Computed values

Calculations on Bi3CoO7 [Ama2] with r²SCAN+U yield a ΔE$_{hull}$ of 86 meV atom⁻¹, a density ρ of 9.14 g/cc and a spin-orbit-corrected formation energy per atom of -1.037 eV/atom.
With DFT (r2SCAN), we obtain for rhombohedral RbTe$_{3}$O$_{6}$F [R$\bar{3}$] a ΔE$_{hull}$ of 0.0 meV atom⁻¹, a cohesive energy of the solid of 3.73 eV/atom, a density ρ of 5.06 g/cc and a spin-orbit-corrected formation energy per atom of -1.400 eV/atom.